Calculated properties

Calculations on a Si dangling bond back-bonded to three C atoms near the SiO2/4H-SiC(11-20) interface (0.8 Å into the 4H-SiC from interface 2, total charge +1, reaction: Si-H + H in a bond of the channel → bare Si + H2) with HSE06 (remark: one path at one site in one model; an end point may not be fully relaxed; this method missed its lab check) yield an energy of the final state relative to the neutral dangling bond alone, H2 in the gas and a hole at the valence edge of 4H-SiC of -1.14 eV.